Computed values

Compound	System	Method	Remark	E_rel of the parent crystal (reference: bulk monoclinic P21/c) [meV per cation]
freestanding (111)-oriented Hf₀.₅Zr₀.₅O₂ thin film 2 cation layers thick, cut from the ferroelectric orthorhombic Pca2_1 phase	c as the polar axis, Hf and Zr alternating plane by plane, 4 O removed from each face of the 45 Å² slab cell with 2 F added for each one	one-shot HSE06 on r2SCAN+rVV10 orbitals and geometries	not checked against measurements	66.1